Calculated properties

Q: What does scalar-relativistic ωB97M-V give for the Cl + K system (two neutral atoms in free space) (spin-polarized (unrestricted), lowest state found) (remark: unlike r2SCAN's)?
A: The Nα − Nβ at R = 0.25 Å is 2 and the Nα − Nβ at R = 1 Å is 0.00.

Task: estimate the GGA-PBEsol result for the band of the antisymmetric C-H stretch of CH3 bonded to Si (18 modes per cell) on amorphous SiO2 with 2.1 OSiMe3/nm² and 2.1 OH/nm² (1.5 nm² supercell) (remark: such values missed their lab check in r2SCAN+rVV10; one small patch, and a learned potential made the glass).
Answer: intensity-weighted centroid of the harmonic frequencies 3040 cm-1

Task: estimate the optB88-vdW//rev-vdW-DF2 result for the reaction Sc(N(CH3)2)2* + H* → Sc(N(CH3)2)* + HN(CH3)2* on Al/Sc-terminated Al3Sc(111) (remark: the same calculation in rev-vdW-DF2 missed its lab check; the saddle is only one stage's, and another may be higher; DFT didn't follow the whole path).
Answer: E_act vs. separately adsorbed reactants 1.37 eV

Task: estimate the HSE06 on r2SCAN geometries result for an O atom (bonded to 2 In and 1 Zn; to 2 In and 2 Zn without the defect; 3.75 Å from the defect) at an O vacancy holding one H (charge +1; as H on metal; the missing O was bonded to 2 In and 2 Zn; nearest metals Zn at 2.0 Å, In at 2.2 Å, Zn at 2.2 Å, In at 2.3 Å and Ga at 3.7 Å) in a-InGaZnO (In:Ga:Zn = 5:1:6) (remark: such values missed their lab check; a learned potential made the glass).
Answer: ¹⁷O QCC (C_Q) 5.53 MHz

Task: estimate the LDA on r2SCAN geometries result for the I1-type BSF on (0001) in hexagonal Sc (P63/mmc) (remark: not checked against measurements).
Answer: fault energy per unit area 64.8 mJ/m²

Task: estimate the DD-RSH-CAM result for substitutional In on the Ta site (In_Ta) in B-Ta2O5 (C2/c).
Answer: ZPL of the conduction-band-to-defect transition (initial charge state -1) 3.48 eV, E_rel (e⁻ capture at q = -1) 1.85 eV, ⟨ħω⟩ (e⁻ capture, initial q = -1) 50 meV, lower bound on the electron–phonon coupling strength (Huang–Rhys S) for electron capture at defect charge -1 36.9, classical energy barrier to non-radiative electron capture by the defect in charge state -1 0.36 eV and emission peak energy for radiative electron capture in charge state -1 1.63 eV

Q: What does r2SCAN ΔSCF on r2SCAN+rVV10 geometries give for a surface Ga atom (bonded to 3 As, and to O of the adsorbate; 0.5 Å below the adsorbate-free surface's top heavy atom) beside intact adsorbed MeOH on clean (110)-oriented GaAs surface (adsorbate coverage of 0.74 per nm²) (remark: its lab check passed, but had no case like this)?
A: The ΔEB(Ga 2p3/2) relative to the substrate line is 0.19 eV, the Ga 2p3/2 initial-state shift vs. the substrate line is -0.17 eV and the final-state (screening) contribution to the Ga 2p3/2 binding energy shift from the substrate line is 0.36 eV.

Task: estimate the r2SCAN on r2SCAN+rVV10 geometries result for a Mo atom (bonded to 2 O and 2 Cl, and to 2 O of the surface) of intact adsorbed MoO2Cl2 on amorphous HfO2 with 6.7 OH per nm² (coverage 0.84 per nm²) (remark: one small patch, and a learned potential made the glass; less sure, as electrons probably drifted into a level that the hole pulls down).
Answer: net Bader charge of the core-ionized molybdenum atom, core-hole charge included 2.29 e and Bader electron gain ΔN of the adsorbate in response to core ionization (overestimates the transferred charge) 0.44